Calculations on Sc4TiO8 (space group C2/m) (+1.5% biaxial strain in the (010) plane, other dimensions held) with MACE-MPA-0 (machine-learned potential) yield an energy relative to the unstrained structure of 4.596 meV/atom and an average in-plane stress (tensile positive) of 3.792 GPa.
With MACE-MPA-0 (machine-learned potential), we obtain for CdZnS2 (space group R3m) (-2.4% uniaxial strain along [0001]) an energy relative to the unstrained structure of 3.755 meV/atom and a σ_uniaxial (tensile > 0) of -2.136 GPa.
With DFT-r2SCAN, we obtain for ordered CaS0.5Se0.5 (space group R-3m, No. 166) ((0001) biaxial strain, ε = +1.5%) an energy relative to the unstrained structure of 3.539 meV/atom and an average in-plane stress (tensile positive) of 1.585 GPa.
Calculations on rocksalt InN (applied [110]–[001] shear of +2.25%) with DFT-r2SCAN yield an energy relative to the unstrained structure of 2.692 meV/atom and a τ of 3.039 GPa.
Calculations on hcp Au (space group P63/mmc, No. 194) ([11-20] axis strained uniaxially by -0.5%) with EAM (force field) yield an energy relative to the unstrained structure of 0.123 meV/atom and a σ_uniaxial (tensile > 0) of -0.459 GPa.
Calculations on ordered Al0.5Ga0.5N (space group R3m, No. 160) ((0001) biaxial strain, ε = +1.6%) with DFT (LDA) yield an energy relative to the unstrained structure of 7.697 meV/atom and an average in-plane stress (tensile positive) of 7.427 GPa.
Calculations on Au2HPS4 (space group P1, No. 1) ((001) biaxial strain, ε = +3%) with DFT-r2SCAN yield an energy relative to the unstrained structure of 1.613 meV/atom and an average in-plane stress (tensile positive) of 0.330 GPa.
Calculations on CaKRbH4 (space group I4mm, No. 107) (applied [001]–[100] shear of +3.6%) with PBEsol+D3(BJ) yield an energy relative to the unstrained structure of 0.850 meV/atom and a τ of 0.402 GPa.
With DFT-PBEsol, we obtain for MgSrS2O8 (space group R-3, No. 148) ((0001) biaxial strain, ε = +1.5%) an energy relative to the unstrained structure of 2.032 meV/atom and an average in-plane stress (tensile positive) of 1.814 GPa.
Calculations on Na3H2At (space group I4/mmm, No. 139) ((001) biaxial strain, ε = +2%) with DFT-r2SCAN yield an energy relative to the unstrained structure of 2.807 meV/atom and an average in-plane stress (tensile positive) of 1.010 GPa.
With TM, we obtain for In3Pd2 (space group P-3m1, No. 164) ((0001) biaxial strain, ε = -0.8%) (remark: doubtful: the k-mesh, or the interpolation on it, may be too coarse) an energy relative to the unstrained structure of 1.469 meV/atom and an average in-plane stress (tensile positive) of -1.618 GPa.
With DFT-r2SCAN, we obtain for TiPtSi (space group F-43m) (+3% biaxial strain in the (110) plane) an energy relative to the unstrained structure of 27.43 meV/atom and an average in-plane stress (tensile positive) of 8.447 GPa.
With MACE-MPA-0 (machine-learned potential), we obtain for TiPbSc2O6 (space group R3, No. 146) ((0001) biaxial strain, ε = +2.4%) an energy relative to the unstrained structure of 12.69 meV/atom and an average in-plane stress (tensile positive) of 6.479 GPa.
With DFT-r2SCAN, we obtain for CaSr2BaO4 (space group Cmmm, No. 65) ((001) biaxial strain, ε = -2.4%) an energy relative to the unstrained structure of 11.61 meV/atom and an average in-plane stress (tensile positive) of -4.614 GPa.
With DFT-PBEsol, we obtain for ordered AlP0.5As0.5 (space group R3m, No. 160) ((0001) biaxial strain, ε = +1.5%) an energy relative to the unstrained structure of 5.059 meV/atom and an average in-plane stress (tensile positive) of 2.470 GPa.
Calculations on ordered Si0.5Ge0.125Sn0.375 (space group Cmm2, No. 35) ((001) biaxial strain, ε = +3%) with DFT-HSE06 yield an energy relative to the unstrained structure of 16.60 meV/atom and an average in-plane stress (tensile positive) of 3.368 GPa.